Ca2YSe3 (#164) was studied in DFT (PBEsol), where its lowest optical phonon at the zone centre (negative if imaginary) equals 94.40 cm⁻¹.

ThBi (#194) was studied in optB86b-vdW, where its lowest optical phonon at the zone centre (negative if imaginary) equals 80.28 cm⁻¹.

LaPd2GeSb (#129) was studied in DFT (PBEsol), where its lowest optical phonon at the zone centre (negative if imaginary) equals 36.02 cm⁻¹.

Within PET-OMat-S (machine-learned potential), Pb2SnZnTe4 (#6) is found to have a lowest optical phonon at the zone centre (negative if imaginary) of 18.38 cm⁻¹.

Within DFT (PBEsol), EuCo4P3 (P4/mmm) is found to have a lowest optical phonon at the zone centre (negative if imaginary) of 103.7 cm⁻¹.

Within PET-OMat-S (machine-learned potential), Zr6FeCu5 (#71) is found to have a lowest optical phonon at the zone centre (negative if imaginary) of 15.94 cm⁻¹.

Co2IrNi2Al5 (#38) was studied in PET-OMat-S (machine-learned potential), where its lowest optical phonon at the zone centre (negative if imaginary) equals 53.86 cm⁻¹.

TiVSn2S8 (P-3m1) was studied in rVV10, where its lowest optical phonon at the zone centre (negative if imaginary) equals -173.5 cm⁻¹.

Within PET-OMat-S (machine-learned potential), Ti2Ag3 (#129) is found to have a lowest optical phonon at the zone centre (negative if imaginary) of 62.29 cm⁻¹.

Within DFT (PBEsol), WIr5Al4 (#123) is found to have a lowest optical phonon at the zone centre (negative if imaginary) of 60.63 cm⁻¹.

Within SevenNet-0 (machine-learned potential), Hf3S (#182) (remark: doubtful: it relaxed to a cell whose proportions differ from the given one's by over 8%) is found to have a lowest optical phonon at the zone centre (negative if imaginary) of 30.16 cm⁻¹.

ZrPdAg (#107) was studied in MACE-MPA-0 (machine-learned potential), where its lowest optical phonon at the zone centre (negative if imaginary) equals 123.8 cm⁻¹.

TaNb6Co6 (#166) was studied in SevenNet-l3i5 (machine-learned potential), where its lowest optical phonon at the zone centre (negative if imaginary) equals 47.73 cm⁻¹.

CoRuAl (P3m1) was studied in PET-OMat-S (machine-learned potential), where its lowest optical phonon at the zone centre (negative if imaginary) equals 70.45 cm⁻¹.

Ta4Ni3 (#191) was studied in EAM (force field), where its lowest optical phonon at the zone centre (negative if imaginary) equals 70.90 cm⁻¹.

Within DFT (PBEsol), Sr3NbFe2Se9 (#164) is found to have a lowest optical phonon at the zone centre (negative if imaginary) of -79.55 cm⁻¹.